BaSrBiAt [R3m, #160]
functional: DFT-PBEsol
bulk modulus: 22 GPa